Computed values

- thermal Mo ALD on Mo(110) using MoH2(EtCp)2 followed by O2, doses: 10 Pa for 2 s then 100 Pa for 10 s, with 5 s purges: a mean-field microkinetic model on RPBE//rev-vdW-DF2 (worse than guessing on published processes) (remark: this model missed its lab check; the precursor already loosens a ligand as it lands; the model has no sink for the precursor's carbon, so any that stays limits growth; saturation is unsure, as dense layers rebuild the surface; no growth of Mo, with solid Mo4O11 favoured; that may be false, as this functional puts deposition too far uphill) net GPC (Mo, 100 °C) 0.00 atoms/nm², net GPC (Mo, 200 °C) 0.00 atoms/nm²